Calculated properties

Calculations on orthorhombic Sr2IrRuFe2Ge4 [C222] with r2SCAN meta-GGA yield a ΔH_f of -0.43 eV/atom.
Calculations on triclinic RbCdIrBrCl5 [P1] with r2SCAN meta-GGA yield a ΔH_f of -1.26 eV/atom.
Calculations on rhombohedral BaRh2Cu [R-3m] with MS-PBEl yield a ΔH_f of -0.06 eV/atom.
Calculations on monoclinic Pt4TeS3 [Pm] with rVV10 yield a ΔH_f of -0.17 eV/atom.
With HSE06 hybrid DFT, we obtain for hexagonal Ca3NBi [P63/mmc] a ΔH_f of -1.03 eV/atom.
Calculations on rhombohedral CdCN2 [R-3m] with HSE06 hybrid DFT (remark: doubtful: it includes the strain energy of another functional's geometry) yield a ΔH_f of 0.08 eV/atom.
Calculations on orthorhombic Mg2Sn4S5Se [Pmm2] with vdW-DF yield a ΔH_f of -0.86 eV/atom.
Calculations on In5AlP2As4 [R3] with DFT-LDA yield a ΔH_f of -0.25 eV/atom.
Calculations on trigonal ZrTiAs2 [P-3m1] with HSE06 hybrid DFT yield a ΔH_f of -0.96 eV/atom.
With optB88-vdW, we obtain for rhombohedral Bi3SbSe6 [R3m] a ΔH_f of -0.33 eV/atom.
Calculations on monoclinic RbAgI2O6 [Pm] with r2SCAN meta-GGA yield a ΔH_f of -0.64 eV/atom.
With r²SCAN-L, we obtain for Cu3Ni [I4/mmm] a ΔH_f of 0.02 eV/atom.